Computed values

[MACE-MPA-0 (machine-learned potential)] SrCaAg in No. 63: formation energy = -0.2 eV/atom